We ran r2SCAN+U on Co2Mn3O8 [No. 31] and found that its first-neighbor distance r(Mn–O) is 1.85 angstrom and its first-neighbor distance r(Co–O) is 1.93 angstrom. We ran DFT (r2SCAN) on alpha-sodium aluminum hydride and found that its first-neighbor distance r(Al–H) is 1.63 angstrom and its first-neighbor distance r(Na–H) is 2.38 angstrom.